- 1T-titanium disulphide, neutral Ti interstitial, under +1.5% of biaxial strain in the (0001) plane, 27-atom cell: PBE+D3(BJ) largest shift of a host atom 0.116 Å
- ZrTiH2 in Pmmm, neutral Ti vacancy, 32-atom cell: DFT (r2SCAN) density of states within about 0.4 eV of the Fermi level 0.549 states/eV per atom
- cubic GeSn$_7$ in P$\bar{4}$3m, #215, substitutional P on the Ge site, 1 in 4: DFT (r2SCAN) density of states within about 0.4 eV of the Fermi level 0.113 states/eV per atom
- orthorhombic Nb$_2$VSn in Ama2, #40: PET-OMat-S (machine-learned potential) shear modulus (Hill average) 35.21 GPa, Young's modulus (Hill average) 97.49 GPa
- CuAu-ordered InGaSb$_2$, neutral Sb-on-Ga antisite, 32-atom cell: DFT-PBEsol mean outward shift of the defect site's first shell of neighbours 0.251 Å, largest shift of a host atom 0.254 Å
- W2S3Se in P3m1, As substituting for Se, 1 in 4: MACE-MPA-0 (machine-learned potential) (remark: doubtful: it includes the strain energy of another functional's geometry) substitution energy 1.03 eV
- akimotoite (magnesium metasilicate) in R$\bar{3}$, #148, neutral Si-on-Mg antisite, 40-atom cell: DFT (LDA) mean outward shift of the defect site's first shell of neighbours 0.088 Å, largest shift of a host atom 0.193 Å
- rhombohedral WMoS$_4$ in R3m, #160, neutral W vacancy defect, 24-atom cell: DFT (LDA) largest spin moment on one atom 0.000 μB
- Cu2SeSO8 in Amm2: DFT-PBEsol formation energy -0.87 eV/atom
- hexagonal CaCoAuAl$_9$ in P$\bar{6}$m2, #187, neutral Co interstitial, 24-atom cell: DFT-PBEsol density of states within about 0.4 eV of the Fermi level 0.328 states/eV per atom
- Y2PF3 in Cmmm, Si substituting for P, 1 in 4: vdW-DF-C09 (remark: doubtful: it includes the strain energy of another functional's geometry) substitution energy 2.47 eV
- trigonal Al$_2$GaNP$_2$ in P3m1, #156, substitutional Ge on the Ga site, 1 in 4: DFT-PBEsol theoretical gap between filled and empty levels 0.000 eV
- FeB-type TiSi in Pnma, (100) surface, 16.3 Å film: DFT-PBE density of states within about 0.2 eV of the Fermi level 0.515 states/eV per atom
- aluminium arsenide, thin (10$\bar{1}$0)-oriented layer, about 14 Å thick, with N for the outermost As: hybrid DFT (HSE06) theoretical band gap 1.63 eV
- Cu3Al2, (001) film, about 10 Å thick ({103} on the underlying tetragonal axes), with In for the outermost Al: DFT (LDA) theoretical band gap 0.00 eV
- trigonal InGa$_2$As$_2$Sb in P3m1, #156: DFT-PBEsol lowest optical phonon at the zone centre (negative if imaginary) 41.13 cm⁻¹
- hexagonal zinc telluride in P6$_3$mc, #186, (10$\bar{1}$0) slab, 7.4 Å film: MACE-MPA-0 (machine-learned potential) surface energy 0.29 J/m2; vs measured: ZnTe (F-43m): surface energy 0.56 J/m² ((110) face, fracture energy, fracture experiments)
- orthorhombic MgSn$_5$O$_6$ in Pmm2, #25, atomically thin sheet, 2 layers: PBEsol+D3(BJ) theoretical band gap 0.94 eV
- wurtzite aluminium nitride in P6$_3$mc, #186, (11$\bar{2}$0) slab, 6.3 Å film: hybrid DFT (HSE06) electron affinity 2.70 eV; vs measured: AlN (wurtzite, P63mc): electron affinity 1.9 eV (298 K)
- monoclinic HfSSe in P2$_1$/m, #11, atomically thin sheet, 1 layer: r²SCAN+rVV10 (remark: doubtful: it includes the strain energy of another functional's geometry) cleavage energy 0.27 J/m2
- orthorhombic Ti$_2$WSi$_6$ in C222, #21: PET-MAD-S 1.6 (machine-learned potential) volume 13.6 Å³/atom
- orthorhombic RuCuBC in Amm2, #38, (010) slab, 5.3 Å film: DFT-PBEsol density of states within about 0.2 eV of the Fermi level 0.764 states/eV per atom
- trigonal CdZn$_3$O$_4$ in P3m1, #156: DFT (LDA) (remark: doubtful: it includes the strain energy of another functional's geometry) formation energy -1.44 eV/atom
- hexagonal ThRh$_2$ in P6$_3$/mmc, #194: MACE-MPA-0 (machine-learned potential) formation energy -0.81 eV/atom